K3Ag3As2 (space group R-3m, no. 166), Ba(K), site 6c at 0 0 0.41
functional: r²SCAN+rVV10 with HSE06 band edges
donor level (+/0) above Ev: 1.61 eV
donor level (+/0) below Ec: 0.03 eV

Ca5As3(10-11) surface (space group P63/mcm, no. 193), terminated by Ca over As
functional: r²SCAN+rVV10
electron work function: 2.50 eV

BaB2Se6 (space group Cmce, no. 64), As(Se), site 16g at 0.21 0.19 0.59
functional: r²SCAN with HSE06 band edges
donor level (+/0) above Ev: 0.74 eV
donor level (+/0) below Ec: 1.97 eV
acceptor level (0/-) above Ev: 1.16 eV
acceptor level (0/-) below Ec: 1.56 eV

alpha-quartz SiO2 (space group P3221), interstitial Zn
functional: r²SCAN with HSE06 band edges
remark: further charges may be stable
double donor level (2+/+) above Ev: 4.55 eV
double donor level (2+/+) below Ec: 3.23 eV
donor level (+/0) above Ev: 4.81 eV
donor level (+/0) below Ec: 2.97 eV

GaSb-I, V(Sb)
functional: HSE06 hybrid DFT
remark: v_Sb can rearrange into a lower defect; shallow levels aren't counted
q_max (most positive stable charge): 1 e

YRh2GeSi(101) surface (space group I4mm, no. 107), terminated by Y over Rh and, on the other side, terminated by Rh over Si
functional: r2SCAN meta-GGA
mean surface energy γ: 1.87 J/m²
mean tensile surface stress averaged over in-plane directions: 0.8 N/m

BGO (Bi4Ge3O12), V(Ge), in the growth that favours it most
functional: r²SCAN with HSE06 band edges
ΔEf(q = -3) with the Fermi energy at the VBM: 11.06 eV
ΔEf(q = -4) with the Fermi energy at the VBM: 12.30 eV

VWO4(110) surface (space group Cmmm, no. 65), terminated by a half-occupied layer of V over O
functional: r2SCAN meta-GGA
surface energy: 1.64 J/m²

Ca5Ag2Ga(110) surface (space group I4/mcm, no. 140), terminated by a half-occupied layer of Ca4Ag2 over Ag
functional: r2SCAN meta-GGA
surface energy: 0.78 J/m²

Gd1.5Ho0.5Ti2O7 (space group Fd-3m), random alloy
functional: r2SCAN meta-GGA
remark: The cell didn't keep the structure that is given, since the atoms of one kind of site moved 0.09 Å together, so its values are those of a distorted form
V/N: 11.9 Å^3/atom

antiperovskite Ti3AlN(110) surface, terminated by a half-occupied layer of Ti over TiAlN
functional: r2SCAN meta-GGA
isotropic surface stress f (tensile positive): 1.2 N/m

Ba3TiS5 (space group I4/mcm), (101) surface, ending in half a plane of S over Ba, from the bulk band edges
functional: r²SCAN+rVV10
IP: 5.24 eV

La2Ti2SiO9 (space group C2/m, no. 12), Mg(La), site 4i at 0.11 0 0.69
functional: r²SCAN with HSE06 band edges
remark: further charges may be stable
N_unpaired (q = 0): 1
N_unpaired (q = -1): 0.00

KGdPdO3 (space group C2/m), (20-1) surface, ending in O over K, from the bulk band edges
functional: HSE06 hybrid DFT
electron affinity χ: 2.88 eV

hexagonal La2O3 (space group P-3m1, no. 164), Hf(La)-N(O) complex
functional: r2SCAN meta-GGA
transition level (3+/0) above Ev: 1.32 eV

zinc-blende ZnSe (space group F-43m, no. 216), Al(Zn)-Cl(Se) complex
functional: HSE06 hybrid DFT
remark: the host may rearrange around Al_Zn–Cl_Se(0)
transition level (2+/0) above Ev: 2.07 eV
transition level (2+/0) below Ec: 0.35 eV

hexagonal WSi2(10-11) surface (space group P6222, no. 180), terminated by a half-occupied layer of Si over Si
functional: r2SCAN meta-GGA
mean surface energy γ: 1.98 J/m²
mean tensile surface stress averaged over in-plane directions: 2.8 N/m

α-GaPO4 (space group P3121), Mg on Ga's site, in the growth that favours it most
functional: r²SCAN with HSE06 band edges
remark: further charges may be stable
ΔEf(q = 0) with the Fermi energy at the VBM: 1.73 eV
ΔEf(q = -1) with the Fermi energy at the VBM: 3.97 eV

TlInP2S6 (space group P-1, no. 2)
functional: r²SCAN+rVV10
heat of formation: -0.51 eV atom⁻¹

CaGe4O9 (space group C2, no. 5), Ge(i), in the growth that favours it most
functional: r²SCAN with HSE06 band edges
formation energy (EF = Eg/2): -0.11 eV

orthorhombic LaTaO4, V(La), in the growth that favours it most
functional: r²SCAN with HSE06 band edges
remark: further charges may be stable; The perfect crystal gains by a distortion that a defect or a carrier set off in the larger supercell, so it is probably unstable at 0 K, and these numbers are for the undistorted form
ΔEf(q = -3) with the Fermi energy at the VBM: 9.31 eV

ordered Hf0.5Zr0.5O2 (space group Pc, no. 7), Al(Zr)-Ti(Hf) complex, an ordered alloy
functional: HSE06 hybrid DFT
defect magnetic moment μ in the q = 0 state: 1 μ_B
defect magnetic moment μ in the q = -1 state: 0 μ_B
defect magnetic moment μ in the q = -2 state: 1 μ_B
defect magnetic moment μ in the q = -3 state: 2 μ_B

Sr2(CN2)Cl2 (space group C2/m), interstitial N
functional: HSE06 hybrid DFT
donor level (+/0) above Ev: 3.01 eV
donor level (+/0) below Ec: 2.45 eV
acceptor level (0/-) above Ev: 3.09 eV
acceptor level (0/-) below Ec: 2.38 eV
double acceptor level (-/2-) above Ev: 4.13 eV
double acceptor level (-/2-) below Ec: 1.34 eV

Sm2Ti2O5S2 (space group I4/mmm, no. 139), V(S), in the growth that favours it most
functional: r²SCAN with HSE06 band edges
remark: further charges may be stable
formation energy (EF = Eg/2): -0.14 eV